Computed values

r²SCAN with HSE06 band edges predicts that a missing germanium atom in Bi<sub>2</sub>GeO<sub>5</sub> (Cmc2<sub>1</sub>) has an unpaired-spin count for q = +3 of 1, an unpaired-spin count for q = +2 of 0.00, an unpaired-spin count for q = 0 of 2 and an unpaired-spin count for q = -4 of 0.00.
r²SCAN with HSE06 band edges gives Bi vacancy in BiGaTeO6 (P312) an unpaired-spin count for q = -2 of 1 and an unpaired-spin count for q = -3 of 0.00.
r²SCAN with HSE06 band edges gives a chlorine-for-oxygen substitution in KTaP<sub>2</sub>O<sub>6</sub>(P<sub>2</sub>O<sub>7</sub>) (P2<sub>1</sub>2<sub>1</sub>2<sub>1</sub>) (Wyckoff position 4a (0.1, 0.4, 0.92)) (remark: further charges may be stable) an unpaired-spin count for q = +1 of 0.00 and an unpaired-spin count for q = 0 of 1.
r²SCAN with HSE06 band edges gives a missing oxygen atom in Ba<sub>4</sub>Zr<sub>3</sub>O<sub>10</sub> (I4/mmm) (4e site (0, 0, 0.07)) (remark: further charges may be stable) an unpaired-spin count for q = +2 of 0.00, an unpaired-spin count for q = +1 of 1 and an unpaired-spin count for q = 0 of 0.00.
r²SCAN with HSE06 band edges predicts that a molybdenum-for-arsenic substitution in AgCu<sub>2</sub>AsS<sub>4</sub> (I-42m) has an unpaired-spin count for q = +1 of 0.00, an unpaired-spin count for q = 0 of 1 and an unpaired-spin count for q = -1 of 2.
r²SCAN with HSE06 band edges gives a native oxygen interstitial in Sc<sub>3</sub>GaO<sub>6</sub> (R-3) (remark: further charges may be stable) an unpaired-spin count for q = +1 of 1, an unpaired-spin count for q = 0 of 0.00 and an unpaired-spin count for q = -2 of 0.00.
r²SCAN with HSE06 band edges predicts that a fluorine-for-oxygen substitution in ScGeSbO<sub>6</sub> (P4<sub>2</sub>nm) (4c site (0.21, 0.21, 0.83)) has an unpaired-spin count for q = +1 of 0.00, an unpaired-spin count for q = 0 of 1 and an unpaired-spin count for q = -1 of 0.00.
r²SCAN with HSE06 band edges predicts that a niobium-for-titanium substitution in MgTi<sub>2</sub>O<sub>2</sub>(PO<sub>4</sub>)<sub>2</sub> (P2<sub>1</sub>/c) has an unpaired-spin count for q = +1 of 0.00 and an unpaired-spin count for q = 0 of 1.
r²SCAN with HSE06 band edges predicts that a lanthanum-for-calcium substitution in rhombohedral Ca<sub>3</sub>SiO<sub>5</sub> (R3m) (site multiplicity 9, Wyckoff letter b, coordinates 0.17, 0.83, 0.78) (remark: further charges may be stable; The perfect crystal gains by a distortion that a defect or a carrier set off in another calculation, so it is probably unstable at 0 K, and these numbers are for the undistorted form) has an unpaired-spin count for q = +1 of 0.00 and an unpaired-spin count for q = 0 of 1.
r²SCAN with HSE06 band edges predicts that a missing titanium atom in Ba<sub>2</sub>Ti<sub>4</sub>O<sub>9</sub>F<sub>2</sub> (C2/m) (4i site at (0.17, 0, 0.23)) has an unpaired-spin count for q = +2 of 0.00, an unpaired-spin count for q = +1 of 1, an unpaired-spin count for q = 0 of 2, an unpaired-spin count for q = -1 of 1, an unpaired-spin count for q = -2 of 0.00 and an unpaired-spin count for q = -4 of 0.00.
r²SCAN with HSE06 band edges predicts that a missing mercury atom in MgHgSi<sub>2</sub>P<sub>4</sub> (I-4) (remark: further charges may be stable) has an unpaired-spin count for q = +4 of 0.00, an unpaired-spin count for q = +2 of 0.00, an unpaired-spin count for q = 0 of 0.00, an unpaired-spin count for q = -1 of 1 and an unpaired-spin count for q = -2 of 0.00.
r²SCAN with HSE06 band edges predicts that a silicon-for-antimony substitution in BaBiSbO<sub>6</sub> (P-31c) (remark: further charges may be stable) has an unpaired-spin count for q = +1 of 2, an unpaired-spin count for q = 0 of 1 and an unpaired-spin count for q = -1 of 0.00.
r²SCAN with HSE06 band edges gives the lithium interstitial in aragonite-type PbCO<sub>3</sub> (remark: further charges may be stable) an unpaired-spin count for q = +1 of 0.00 and an unpaired-spin count for q = 0 of 1.
r²SCAN with HSE06 band edges predicts that a niobium-for-zirconium substitution in K<sub>2</sub>ZrGe<sub>2</sub>O<sub>7</sub> (C2/c) has an unpaired-spin count for q = +1 of 0.00, an unpaired-spin count for q = 0 of 1, an unpaired-spin count for q = -1 of 0.00 and an unpaired-spin count for q = -3 of 0.00.
r²SCAN with HSE06 band edges predicts that a manganese-for-scandium substitution in zircon-type ScAsO<sub>4</sub> (I4<sub>1</sub>/amd) (remark: further charges may be stable) has an unpaired-spin count for q = +1 of 3, an unpaired-spin count for q = 0 of 4, an unpaired-spin count for q = -1 of 5 and an unpaired-spin count for q = -4 of 4.
r²SCAN with HSE06 band edges gives a lithium-for-calcium substitution in orthorhombic CaBi<sub>2</sub>Ta<sub>2</sub>O<sub>9</sub> an unpaired-spin count for q = +1 of 0.00, an unpaired-spin count for q = 0 of 1 and an unpaired-spin count for q = -1 of 0.00.